r2SCAN shifted to the HSE06 gap gives monoclinic RuInO4 (space group P2/c) a calculated absorption onset relative to the band gap of 0.09 eV, a threshold energy for direct absorption of 10 per micrometer of 2.61 eV, a direct absorption coefficient at 589 nm of 0.00 per μm and a η_max of an ideal 0.5 μm thick solar cell (direct transitions only) of 15.6 %.
r2SCAN+rVV10 shifted to the HSE06 gap predicts that triclinic C9H18CoN3OS2 (space group P-1) has a calculated absorption onset relative to the band gap of 0.27 eV, a threshold energy for direct absorption of 10 per micrometer of 3.11 eV, a direct absorption coefficient at 589 nm of 0.00 per μm and a η_max of an ideal 0.5 μm thick solar cell (direct transitions only) of 6.2 %.
r2SCAN+rVV10 shifted to the HSE06 gap gives EuLuCuTe3 (space group Cmcm) a calculated absorption onset relative to the band gap of 0.28 eV, a threshold energy for direct absorption of 10 per micrometer of 2.71 eV, a direct absorption coefficient at 589 nm of 3.9 per μm and a η_max of an ideal 0.5 μm thick solar cell (direct transitions only) of 23.2 %.
r2SCAN+rVV10 shifted to the HSE06 gap predicts that monoclinic Pb2BaRb2S4 (space group C2/m) has a calculated absorption onset relative to the band gap of 0.16 eV, a threshold energy for direct absorption of 10 per micrometer of 3.02 eV, a direct absorption coefficient at 589 nm of 1.3 per μm and a η_max of an ideal 0.5 μm thick solar cell (direct transitions only) of 20.4 %.